{"compound": "ScAs3S6", "space_group": "P21/m", "method": "r2SCAN+rVV10", "formation energy [eV atom⁻¹]": -0.57}
{"compound": "Hf4Zr3N", "space_group": "P1", "method": "DFT (r2SCAN)", "formation energy [eV atom⁻¹]": -0.52}